Crystal  Space group  Case  Functional  Remark  Isotropic ²⁷Al hyperfine coupling a [MHz]  Axial ²⁷Al hyperfine coupling b (A∥ = a + 2b) [MHz]
alpha-alumina  R-3c  complex formed by a carbon dopant on an oxygen site and a carbon dopant on an oxygen site, charge 0, spin 1, about C1 symmetry, nucleus: Al with 5 O at 1.86 to 2.01 Å and 1 C at 1.98 Å, 1.98 Å from the atom with the most spin, mean of 2 alike  PBEsol on HSE06 geometries  the isotropic part lacks core polarization  79.2  5.81
wurtzite aluminum nitride  P63mc  complex formed by a hafnium dopant on an aluminum site and a germanium dopant on an aluminum site, charge +1, spin 1/2, about C1 symmetry, nucleus: Al with 4 N at 1.87 to 1.90 Å, 3.15 Å from the atom with the most spin  HSE06  this charge is never the stable one; the isotropic part lacks core polarization  18.4  1.47